Simulation summary

the aqueous cleavage of the Si-O bond of Si(CH3)(OH)2-OSiH3 (a cluster model of a low-k organosilicate) by NH3, 3 further explicit waters, etchant at 1 mol/L, associative path by ωB97M-V/SMD//B3LYP-D4 (remark: this method missed its lab check) => Gibbs energy of activation at 25 °C taken as the largest increase from the reactants or any preceding minimum 112.1 kJ mol⁻¹, decadic logarithm of the Eyring–Polanyi rate per bond in s⁻¹ at 25 °C with etchant at 1 mol dm⁻³ -6.9, log10 of the bimolecular Eyring rate constant per bond (L mol⁻¹ s⁻¹, 25 °C, dilute limit) -6.9
hydrolysis of the Si–C bond in SiF<sub>3</sub>-CH<sub>2</sub>SiH<sub>3</sub> (a cluster model of SiC or SiCO) by water in aqueous solution, 3 additional explicit water molecules, pure water, associative mechanism by LC-ωPBE-D3(BJ)/SMD//B3LYP-D4 (remark: this method missed its lab check) => Gibbs energy of activation at 25 °C taken as the largest increase from the reactants or any preceding minimum 147.8 kJ mol⁻¹, lg(k/s⁻¹) per bond from Eyring theory in pure H2O at 25 °C -13.1
Si–N bond cleavage by aqueous HF<sub>2</sub>⁻ in the silicon nitride cluster model Si(OH)<sub>2</sub>F-NHSiH<sub>3</sub>, 3 additional explicit H₂O, etchant at 1 mol L⁻¹, associative reaction path by ωB97M-V/C-PCM//B3LYP-D4 (remark: this method missed its lab check; ωB97M-V's Si-N barriers are far below those from measured etch rates) => Gibbs energy of activation at 25 °C taken as the largest increase from the reactants or any preceding minimum 37.3 kJ mol⁻¹, decadic logarithm of the Eyring–Polanyi rate per bond in s⁻¹ at 25 °C with etchant at 1 mol dm⁻³ 6.3
Ge–Si bond cleavage in Ge(SiH<sub>3</sub>)(OH)<sub>2</sub>-SiH<sub>3</sub> (a cluster model of SiGe) by F⁻ in aqueous solution, 2 additional explicit H₂O, etchant at 1 mol L⁻¹, associative reaction path by ωB97M-V/SMD//B3LYP-D4 (remark: this method missed its lab check; ωB97M-V's barriers for Ge and SiGe are far above those from measured etch rates) => Gibbs energy of activation at 25 °C taken as the largest increase from the reactants or any preceding minimum 107.5 kJ mol⁻¹, decadic logarithm of the Eyring–Polanyi rate per bond in s⁻¹ at 25 °C with etchant at 1 mol dm⁻³ -6.0, log10 of the bimolecular Eyring rate constant per bond (L mol⁻¹ s⁻¹, 25 °C, dilute limit) -6.0